Simulation summary

amorphous SiO2 with 4.1 OH per nm², band of the O-H stretch of hydrogen-bonded OH bonded to Hf and Si (one mode per cell) at the reacting site before the step O-H* + O-HfBr3* → (O)2HfBr2* + HBr (earlier: HfBr4 binds at O-H and loses Br as HBr), 1.5 nm² cell
functional: rev-vdW-DF2
remark: not checked against measurements; one small patch, and a learned potential made the glass
infrared intensity I⊥ (per cell, field perpendicular to the surface plane): 92 km/mol